Simulation summary

AlCu₄, thin (110)-oriented layer, ~12 Å thick ({210} of the parent cubic lattice), outermost Cu replaced by Ni
functional: optPBE-vdW
DOS near E_F (about ±0.2 eV): 0.420 states/eV per atom